B2GP-PLYP-D3(BJ)//ωB97X-D3(BJ) predicts that the gas-phase dissociative ionization e⁻ + BF3(PMe3) → BF3⁺ + PMe3 + 2 e⁻ (remark: not checked against measurements) has a thermochemical threshold energy at 0 K of 16.12 eV.